Calculated properties

Formula; Symmetry; Case; Theory; Remark; Vacuum work function [eV]
Mg3PtPd; Cmcm; (010) surface, 15.9 Å thin film; r2SCAN+SOC; -; 2.79
HfZrTaS6; -; substitutional Br on the S site (Br_S) (next to 1 Hf and 2 Zr) in a sheet, 1 in every 18 substituted; r2SCAN+rVV10; doubtful: the cells may differ in a second way, such as a distortion that only some of them made, so their differences needn't come from the stated change; 5.12
SrCa2Au3; P4/mmm; (101) surface, 13.8 Å thin film; DFT-r2SCAN; -; 3.13
ScZrZn2; P4/mmm; (110) surface, 4.6 Å thin film; r2SCAN+SOC; -; 3.60
TaWMo; I4mm; (110) surface, 13.5 Å thin film; DFT-HSE06; -; 4.68
Ag3Al; P-6m2; (11-20) surface, 4.3 Å thin film; DFT-PBEsol; -; 4.52
Ba2Pt; R-3m; (11-20) surface, 13.5 Å thin film; TM; -; 2.34
Zr4N5; C2/m; (001) surface, 13.6 Å film; DFT-r2SCAN; -; 3.35
Nb11W; Immm; (001) surface, 14.7 Å film; DFT-HSE06; -; 3.48
PdNiSn; P21/m; (001) surface, 12.4 Å thin film; SG4; -; 4.31
Rh2Sn; Pnma; (001) surface, 16.0 Å thin film; DFT-r2SCAN; -; 4.58
La2In; Pnma; (001) surface, 19.5 Å thin film; DFT-PBEsol; -; 3.25
Zr2Zn3; Fdd2; (100) surface, 9.3 Å thin film; optPBE-vdW; -; 3.91
ZrNb2MoN4; P3m1; (11-20) surface, 4.5 Å thin film; DFT-HSE06; -; 3.80
VMn3Te8; -; neutral vanadium antisite on the Mn site in a sheet, 36-atom supercell; DFT-PBEsol; -; 4.68
Sn3Ge4C; P3m1; (11-20) surface, 4.0 Å film; r2SCAN+rVV10; -; 4.53